Calculated properties

At the r2SCAN on rescaled PBEsol geometries level, an unsupported nanowire of diameter 1.74 nm with its axis along [100], made of cobalt monoaluminide (Pm-3m, cubic) (60 atoms per repeat, as Al30Co30) shows a net sum of the atomic magnetic moments (per 60-atom cell) of 0.03 μB.